DFT results

Compound & System & Theory & Δz of CuO at 13.34 fs [angstrom] & Δz of CuO at 26.01 fs [angstrom] & Δz of CuO at 41.71 fs [angstrom] & Δz of CuO at 61.47 fs [angstrom] & Δz of CuO at 81.3 fs [angstrom] & Δz of CuO at 99.22 fs [angstrom] \\
\hline
clean Cu(111) + 4.6 O/nm² & recoil ejection of CuO from the surface, outward normal recoil on the CuO moiety as a whole, bridging ligands shared with neighbours included, surface coordination 9 Cu-Cu/2 O-Cu, Cu 1.10 Å down from the highest atom, 0.66 nm² surface cell, 0 K, 7.869 eV, one trajectory & r²SCAN molecular dynamics & 0.570 & 1.05 & 1.55 & 2.05 & 2.57 & 3.01 \\